Simulation summary

At the r²SCAN level, orthorhombic Ca4RhAl3 (Pmm2, No. 25) shows a formation energy of -0.34 eV/atom.
According to SCAN, monoclinic Hf5Se3S (Cm, No. 8) (remark: doubtful: it includes the strain energy of another functional's geometry) has a formation energy of -1.08 eV/atom.